First-principles data

We ran transition-state theory on RPBE//r2SCAN+rVV10 on the reaction O-WCl4* + H2O + H2O → O-WCl3(OH)* + HCl + H2O (co-reactant's ligand exchange; following O-H* + WCl5 → O-WCl4* + HCl; the grafted W is bonded to one O and one OH of the surface) on α-cristobalite SiO2(101) with 4.9 single silanols per nm² (1.63 nm² cell) (remark: r2SCAN+rVV10 missed its lab check on barriers; a higher saddle may lie on the way; a lower path may exist; the products lie above the transition state; the saddle may be that of another motion) and found that its log10(k/s⁻¹) from the adsorbed state at 100 °C is -1.0, its log10(k/s⁻¹) from the adsorbed state at 200 °C is 2.4, its log10(k/s⁻¹) from the adsorbed state at 300 °C is 4.7 and its log10(k/s⁻¹) from the adsorbed state at 400 °C is 6.3.